First-principles data

(110) AuCaSr<sub>2</sub> surface (space group Pnma, No. 62), 9.4-Å-thick slab; DFT (r2SCAN); surface energy 0.51 J/m^2
WCl<sub>4</sub> (space group C2/m, No. 12), neutral tungsten vacancy (V<sub>W</sub>), 40 atoms per supercell; r2SCAN+rVV10 (remark: doubtful); largest local magnetic moment (spin contribution) 0.310 μB